First-principles data

- V_O with 2 added F near the a-SiO2/a-InGaZnO4 interface, z = 0.3 Å into amorphous SiO2, with z = 0 at interface 1: HSE06 (remark: one site in one model; shallow levels aren't counted) stable charge with the Fermi level at the VBM of amorphous InGaZnO4 2 e, stable charge with the Fermi level at the CBM of amorphous InGaZnO4 0.00 e